First-principles data

Ru3GaGe2 in P6/mmm, P6/mmm order with 60% unlike pairs by LDA => electronic density of states near the Fermi level (within about 0.4 eV) 1.052 states/eV per atom
silver thioarsenate in Pmn2_1 by r²SCAN+D4 => calculated VBM–CBM gap 0.9 eV
HfZrMoTiO8 in P222, +0.8% uniaxial strain along [010] by vdW-DF-cx => magnetic moment per atom 0.2 μB/atom
Cs2NaVI6 in P-3m1, +4.5% shear deformation between [1-100] and [0001] by PBEsol (remark: doubtful: the average over energy may be far from the value at the Fermi level itself, and can even change the other way) => electronic density of states near the Fermi level (within about 0.2 eV) 0.705 states/eV per atom
TiCoSi in Pnma, ε_biax = -1.6% in the (001) plane by r²SCAN => electronic density of states near the Fermi level (within about 0.4 eV) 0.712 states/eV per atom, energy relative to the unstrained structure 7.174 meV/atom, half-trace of the in-plane stress tensor (compression negative) -5.410 GPa
Hf3Fe4In in R-3m by PBEsol => enthalpy of formation -0.3 eV atom⁻¹
Li2TlICl2 in I-42m by rMS-RPBEl => calculated minimum vertical band gap 3.588 eV
TiMoS3Se in R3m by r²SCAN+D3(BJ) => volume 19 Å^3/atom
Mg5Ir6Al in Immm by r²SCAN => a-axis length 4.334 Å, length of lattice vector b 6.172 Å, lattice parameter c 12.99 Å, mass per unit volume 12.44 g cm⁻³, average nearest-neighbour interatomic distance 2.624 Å
RbMgAuTe2 in Cmme by PBEsol => enthalpy of formation -0.7 eV atom⁻¹
Hf2OsIn in P4/mmm by PET-OMat-S (machine-learned potential) => elastic constant C44 38.40 GPa, Poisson's ratio (Hill) 0.349, polycrystalline longitudinal elastic wave velocity vl 3.622 km s⁻¹, polycrystalline shear wave velocity 1.745 km s⁻¹, θD from the mean sound velocity 215.6 K
Pb5STe4 in R-3m, ε_biax = +1.5% in the (11-20) plane by HSE06 => calculated VBM–CBM gap 1.0 eV
Pd3Au2Sn3 in R-3m by r²SCAN => volume 19 Å^3/atom
HfTi3Si2Ge2 in Pm, [001] axis strained uniaxially by +1.5% by PET-MAD-S 1.6 (machine-learned potential) => energy relative to the unstrained structure 1.783 meV/atom, uniaxial normal stress (compression negative) 2.391 GPa
orthorhombic iron tetraboride, +3% (001) biaxial strain, out-of-plane dimension fixed by r²SCAN => average nearest-neighbour interatomic distance 1.795 Å, shortest B–X distance (X in the first shell) 1.735 Å, longest B–neighbour distance in the first coordination sphere 2.170 Å
MnCo2Ga3 in P4/mmm, external pressure of 4 GPa by PET-OMat-S (machine-learned potential) => volume 12 Å^3/atom